Computed values

| compound | symmetry | case | functional | remark | result |
|---|---|---|---|---|---|
| BiScS3 | P21/m | sulfur self-interstitial, optimal growth conditions for forming the defect | r2SCAN+rVV10 with HSE06 band edges | further charges may be stable | E_form at the VBM (q = +4) -0.13 eV; E_form at the VBM (q = +3) 0.01 eV; E_form at the VBM (q = +2) -0.23 eV; E_form at the VBM (q = +1) 0.99 eV; E_form at the VBM (q = 0) 0.75 eV; E_form at the VBM (q = -2) 3.32 eV |
| Zr2N2Se | P63/mmc | hydrogen at an interstitial site, optimal growth conditions for forming the defect | r2SCAN with HSE06 band edges | further charges may be stable | E_form at the VBM (q = +1) 0.48 eV; E_form at the VBM (q = -1) 2.62 eV |